Calculated properties

Crystal & Symmetry & Case & Theory & Remark & Result \\
\hline
Ba2EuCu6Al3 & C2/m & - & HISS & - & calculated band gap 0.00 eV \\
Ag2HgSiS4 & Pmn21 & - & vdW-DF3-opt1 & - & calculated maximum bandgap in the neighbourhood of the Fermi energy 0.472 eV; calculated gap between the highest occupied and lowest unoccupied levels 0.472 eV \\
ScGeTe & #129 & (100) slab, d$_{slab}$ = 9.6 Å & r²SCAN+SOC & doubtful: it includes the strain energy of another functional's geometry & surface energy σ 0.97 J m⁻² \\
ZnPb$_{3}$Se$_{4}$ & #221 & - & r2SCAN & - & formation energy from the elements -0.52 eV/atom \\
AgCu2Al4 & I4mm & (100) surface, 5.5 Å film & HSEsol & doubtful: it includes the strain energy of another functional's geometry & surface energy σ 1.23 J m⁻² \\
Pd3ZnO6 & Cmmm & Cu substituting for Zn, 1 in 4 & r2SCAN & - & calculated gap between the highest occupied and lowest unoccupied levels 0.153 eV \\
Y6PdNi & Pmc21 & Ti substituting for Y (site 2 of 4), 1 in 24 & PBEsol & doubtful & net μ$_{spin}$ per cell 0.160 μB; largest atomic spin magnetic moment 0.107 μB \\
NaBeSb & #194 & (11$\bar{2}$0) slab, d$_{slab}$ = 8.3 Å & HSE06 & - & ionization potential 4.95 eV \\
C15 NbCo$_{2}$ & #227 & Sn-on-Co substitution (Sn$_{\mathrm{Co}}$), substituted fraction x = 1/16 & r²SCAN-L & - & DOS near E$_{F}$ (about ±0.4 eV) 1.468 states/eV per atom \\
infinite-layer CaFeO$_{2}$ & #123 & - & AM05 & - & calculated band gap 0.00 eV \\
HfTa$_{6}$Mo$_{2}$ & #12 & - & PET-OMAD-S (machine-learned potential) & - & G$_{H}$ 52.52 GPa; polycrystalline Young's modulus (Hill) 143.3 GPa; ν$_{H}$ 0.364; polycrystalline longitudinal elastic wave velocity v$_{l}$ 3.997 km s⁻¹; transverse wave speed c$_{T}$ in a polycrystalline solid 1.846 km s⁻¹; θ$_{D}$ from the mean sound velocity 238.8 K \\
Sr$_{2}$ScO$_{3}$F & #129 & neutral Sr vacancy (V$_{\mathrm{Sr}}$) (5-fold site), 28-atom simulation cell & N12 & - & net μ$_{spin}$ per cell 1.994 μB; largest atomic spin magnetic moment 0.259 μB \\